* orthorhombic Ti2N2S (Cmc2_1), uniaxially strained by +2% along [001], zero transverse strain: r²SCAN theoretical band gap 1.5 eV